DFT results

Crystal, Space group, measured, Functional, Calculated smallest direct gap [eV]
Bi2Th5S13, P-3m1, -, HSE06, 1.54
hexagonal Ge2Sb2Te5, -, optical gap 0.5 eV (hexagonal), HSE06, 0.56
LiAc2BiO6, P21/c, -, r2SCAN, 3.00
LuLiO2, R-3m, -, HSE06, 6.38